Simulation summary

Q: What does r²SCAN give for La2MgCo2 [Immm]?
A: The mean Bader basin volume (La) is 25.4 Å³, the mean Bader basin volume (Mg) is 11.3 Å³ and the mean Bader basin volume (Co) is 26.3 Å³.